First-principles data

| Crystal | System | Method | Remark | Result |
|---|---|---|---|---|
| AlN | B_Al–Li_Al complex, charge -1, spin 1/2, about C1 symmetry, nucleus: N with 1 B at 1.60 Å and 2 Al at 1.95 to 1.96 Å, with the most spin | r2SCAN on HSE06 geometries | - | ¹⁴N NQCC 4.55 MHz; net spin within the atom's Voronoi cell 0.747 electrons |
| GaN | Pt_i, charge +1, spin 1/2, about C1 symmetry, nucleus: N with 3 Ga at 1.90 to 2.10 Å and 1 Pt at 1.95 Å, 1.95 Å from the atom with the most spin | r2SCAN on HSE06 geometries | - | ¹⁴N NQCC -1.50 MHz; net spin within the atom's Voronoi cell 0.308 electrons |
| h-BN | Be_B, at the measured lattice, charge 0, spin 1/2, about C2v symmetry, nucleus: N with 3 B at 1.44 to 1.47 Å, 4.45 Å from the atom with the most spin | DD-PBE0 on HSE06 geometries | the sign means little, as η is near 1 | ¹⁴N NQCC 0.27 MHz |